compound	symmetry	system	method	result
trigonal S₃Se₃TiW₂	P3m1, #156	-	rev-vdW-DF2	D(E) averaged from about 0.2 eV below to about 0.2 eV above EF 0.352 states/eV per atom
K2Au3	Immm	+2.4% biaxial strain in the (001) plane	r2SCAN+D3(BJ)	D(E) averaged from about 0.2 eV below to about 0.2 eV above EF 0.197 states/eV per atom
monoclinic FeMn₃P₄	Pm, #6	-	AM05	D(E) averaged from about 0.2 eV below to about 0.2 eV above EF 0.721 states/eV per atom; spin polarization P close to the Fermi level -42.59 %; largest atomic spin magnetic moment 1.365 μ_B
tetragonal As₂GaTl	P4/mmm, #123	-	PBE	D(E) averaged from about 0.2 eV below to about 0.2 eV above EF 0.378 states/eV per atom; ⟨vF⟩ 8.713 10⁵ m/s
CoTe₂	-	sheet, +1% biaxial strain in its plane	PBE	D(E) averaged from about 0.2 eV below to about 0.2 eV above EF 0.731 states/eV per atom; E_strain 1.533 meV per atom; average in-plane stress (tensile positive) 0.671 N/m
TiTaC2	R-3m	on the lattice of ScTaC2	PBEsol	D(E) averaged from about 0.2 eV below to about 0.2 eV above EF 0.330 states/eV per atom; ⟨vF⟩ 6.291 10⁵ m/s
orthorhombic FeMn₂Ni₄Pt	Pmm2, #25	+3% biaxial strain in the (010) plane, other dimensions held	r²SCAN	D(E) averaged from about 0.2 eV below to about 0.2 eV above EF 0.581 states/eV per atom; spin polarization P close to the Fermi level -45.11 %; largest atomic spin magnetic moment 3.731 μ_B
monoclinic Ag₃Al₂Cu₃	Pm, #6	on the lattice of Ag3Cu3Sn2	PBE	D(E) averaged from about 0.2 eV below to about 0.2 eV above EF 0.336 states/eV per atom
rhombohedral BiGa₂P	R3m, #160	-2% uniaxial strain along [0001]	PBE+D3	D(E) averaged from about 0.2 eV below to about 0.2 eV above EF 0.144 states/eV per atom
tetragonal Ga₂InN₂Sb	I4̄m2, #119	-	PBEsol	D(E) averaged from about 0.2 eV below to about 0.2 eV above EF 0.267 states/eV per atom
hexagonal GeIr₆Si₂	P6̄2m, #189	-	SCAN	D(E) averaged from about 0.2 eV below to about 0.2 eV above EF 0.886 states/eV per atom
cubic Ag₈S	F4̄3m, #216	-	r²SCAN	D(E) averaged from about 0.2 eV below to about 0.2 eV above EF 0.161 states/eV per atom; energy relative to the Immm phase 105.4 meV per atom